Calculated properties

Compound; System; Method; Remark; Result
Cu on Sc sites at the coincidence-matched interface of Si-terminated 3C-SiC(111) with Al3Sc(111); substituting on the most open Sc site, one solute atom per 1.16 nm², matched at 4:13 surface cells, rotated by 13.9°, SiC strained by 4.1% and 4.1%; DFT-r2SCAN; "not checked against measurements; an idealized interface, with no sites tried inside the SiC"; segregation energy from substitutional solution in the Al3Sc bulk (negative when the solute is bound) -0.70 eV
baddeleyite (ZrO2); Ti–Ge defect pair (Ti_Zr–Ge_Zr), charge +1, spin 1/2, about C1 symmetry, nucleus: Ti with 7 O at 1.84 to 2.44 Å, part of the defect, 2.02 Å from the atom with the most spin; DD-PBE0 on HSE06 geometries; a lower, rearranged state exists; N↑ − N↓ in the atom's Voronoi cell -0.032 electrons